Compound, Space group, System, Theory, Result
Ba2TiNbO6, Fm-3m, -, MACE-MPA-0 (machine-learned potential), shear modulus (Hill average) 87.35 GPa; Young's modulus (Hill average) 220.9 GPa; highest zone-centre vibration of the computed cell 607.5 cm⁻¹; Poisson's ratio (Hill average) 0.264; longitudinal speed of sound in a polycrystal 6.655 km/s; transverse speed of sound in a polycrystal 3.767 km/s
MgCuAl2, Cmcm, "(001) surface, 3.5 Å film", LDA, calculated band gap 0.00 eV